An O atom (bonded to 1 Ga and 2 Zn; 2.64 Å from the defect) at an O vacancy (charge +2; the missing O was bonded to 1 In, 1 Ga and 2 Zn; nearest metals Ga at 2.4 Å, In at 2.5 Å, Zn at 2.5 Å, Zn at 2.8 Å and Ga at 3.2 Å) in a-InGaZnO₄ at a low density of 5.53 g/cm³ was studied in r2SCAN meta-GGA (remark: not checked against measurements; a learned potential made the glass; without the cell's charged background, about 0.2 eV higher per unit of positive charge; with the core hole its sign may differ), where its initial-state ΔBE(O 1s) vs. the O mean in the defect-free film equals 0.23 eV and its change in the atom's initial-state O 1s binding energy on introducing the defect equals 0.35 eV.